Calculated properties

According to MS1, La$_2$AsSe(001) (I4$_1$/amd, no. 141) (12.1 Å film) has an electronic DOS in a window of about ±0.2 eV centered on the Fermi energy of 0.388 states/eV per atom.

At the BEEF-vdW level, the Ti-W-Al compound Ti$_3$W$_3$Al$_2$ (R32, no. 155) shows an electronic DOS in a window of about ±0.2 eV centered on the Fermi energy of 1.126 states/eV per atom.

At the HSE06 level, a thin (010)-oriented layer of Au-Cu compound Au$_5$Cu (about 8 Å thick ({11-20} on the underlying hexagonal axes), with Pd for the outermost Au) shows an electronic DOS in a window of about ±0.2 eV centered on the Fermi energy of 0.274 states/eV per atom.

According to r²SCAN, the (11-20) face of magnesium zirconium nitride MgZr$_2$N (R3m, no. 160) (9.8 Å film) has an electronic DOS in a window of about ±0.2 eV centered on the Fermi energy of 0.724 states/eV per atom.

At the r²SCAN level, the (001) face of niobium platinum germanide NbPtGe (Pnma, no. 62) (7.5 Å film) shows an electronic DOS in a window of about ±0.2 eV centered on the Fermi energy of 0.642 states/eV per atom.

At the r²SCAN+SOC level, the (11-20) face of sodium zirconium sulfide NaZrS$_2$ (R-3m, no. 166) (9.1 Å film) shows an electronic DOS in a window of about ±0.2 eV centered on the Fermi energy of 0.257 states/eV per atom.

According to r²SCAN, the Ca-Rh-Ir-Sn compound CaRhIrSn$_2$ (P4/nmm, no. 129) has an electronic DOS in a window of about ±0.2 eV centered on the Fermi energy of 0.485 states/eV per atom.

According to WC, a (11-20) film of Fe3CoNi (about 7 Å thick, with Al for the outermost Fe) has an electronic DOS in a window of about ±0.2 eV centered on the Fermi energy of 0.987 states/eV per atom, a spin polarization near the Fermi level of -44.57 % and a highest spin moment of any atom of 2.416 Bohr magnetons.